First-principles data

Fr2Na3I5 (space group C2/m, #12) was studied in DFT (PBEsol), where its V/N equals 43 Å³ per atom.